In2GaSe2S (Cm), sheet, 1 layer by PBE+D3(BJ) -> mean nearest-neighbour distance 2.526 Å, thickness t measured between outermost atomic centres 5.440 Å, lattice parameter along the a axis 3.880 Å, b-axis length 20.20 Å
Al2CS (P3m1, No. 156), (11-20)-oriented surface, thickness t = 6.9 Å by PBE -> mean nearest-neighbour distance 2.001 Å, slab thickness between the outermost nuclei 5.640 Å, minimum atomic pair distance r_min 1.844 Å
rutile TiO2 (P42/mnm, No. 136), (110)-oriented surface, thickness t = 9.7 Å by PBEsol -> mean nearest-neighbour distance 1.884 Å, slab thickness between the outermost nuclei 8.928 Å, minimum atomic pair distance r_min 1.827 Å
Ga5PAs4 (R3m), (11-20) surface, 6.0 Å film by PBE -> mean nearest-neighbour distance 2.442 Å, slab thickness between the outermost nuclei 4.555 Å, minimum atomic pair distance r_min 2.348 Å
Pb2CGe (R3m, No. 160), (11-20)-oriented surface, thickness t = 4.9 Å by PBEsol -> mean nearest-neighbour distance 2.214 Å, slab thickness between the outermost nuclei 3.477 Å, minimum atomic pair distance r_min 1.367 Å
Ta2O5 (Cmmm), (100) surface, 5.8 Å film by PBE -> mean nearest-neighbour distance 1.925 Å, slab thickness between the outermost nuclei 5.205 Å, minimum atomic pair distance r_min 1.893 Å
Ga2AsI (Cm, No. 8), free-standing 2D crystal, 2 ML by r2SCAN+D3(BJ) -> mean nearest-neighbour distance 2.526 Å, thickness t measured between outermost atomic centres 13.37 Å, average layer-to-layer distance 7.591 Å
NbBi (I41md, No. 109), (110)-oriented surface, thickness t = 6.8 Å by PBE -> mean nearest-neighbour distance 2.758 Å, slab thickness between the outermost nuclei 5.586 Å, minimum atomic pair distance r_min 2.513 Å
ordered W0.5Mo0.5Si2, (010)-oriented slab, film thickness ca. 8 Å, Miller indices {001} in the underlying tetragonal lattice, As substitution at the outermost Si positions by PBE -> mean nearest-neighbour distance 2.639 Å, thickness t measured between outermost atomic centres 6.846 Å, distance from a substituent to the closest unsubstituted atom of the slab 2.717 Å
MgZn2O3 (Imm2, No. 44), (010)-oriented surface, thickness t = 19.4 Å by r²SCAN -> mean nearest-neighbour distance 1.945 Å, slab thickness between the outermost nuclei 17.64 Å, minimum atomic pair distance r_min 1.855 Å
LiGaTe2 (R3m, No. 160), (11-20)-oriented surface, thickness t = 11.0 Å by PBE -> mean nearest-neighbour distance 2.598 Å, slab thickness between the outermost nuclei 9.976 Å, minimum atomic pair distance r_min 2.487 Å
2-MnP4, (010)-oriented surface, thickness t = 16.1 Å by PBEsol (remark: doubtful) -> mean nearest-neighbour distance 2.193 Å, slab thickness between the outermost nuclei 14.37 Å, minimum atomic pair distance r_min 2.118 Å